Calculated properties

1. Na9Li3Fe6(PO4)8 (R3): HSE06, on the structure from r²SCAN+U, of the electrons alone, at long wavelengths refractive index 1.580, birefringence 0.001
2. CrNbO4 (C2/m): PBEsol+U, of the electrons alone, at long wavelengths refractive index 2.344, birefringence 0.123